DFT results

an O vacancy near the interface of amorphous SiO2 on amorphous InGaZnO4 (model 2) (5.7 Å into the amorphous SiO2 from interface 1, at a site bonded to 2 Si) was studied in TASK (remark: one site in one model; a metastable level in HSE06; the same calculation in HSE06 missed its lab check), where its +2/+1 CTL referenced to the VBM of amorphous InGaZnO4 equals 2.47 eV.

Within HSE06 hybrid DFT, missing O atom with S added, near the boundary of amorphous Al2O3 on amorphous InGaZnO4 (2.4 angstroms inside the InGaZnO4 (amorphous) from interface 1) (remark: one site in one model; a metastable level; the glass itself may hold the carrier; this method missed its lab check) is found to have a +1/0 CTL referenced to the VBM of amorphous InGaZnO4 of 0.79 eV.

Within TASK, an O vacancy near the interface of amorphous HfO2 on amorphous InGaZnO4 (2.8 Å into the amorphous InGaZnO4 from interface 2, at a site bonded to 1 Ga + 2 In + 1 Zn) (remark: one site in one model; one charge is only metastable; the glass itself may hold the carrier; the defect moves or rebonds away from this site; not converged with the cell's size; a lower structure may be missing; the same calculation in HSE06 missed its lab check) is found to have a +2/0 CTL referenced to the VBM of amorphous InGaZnO4 of 2.62 eV.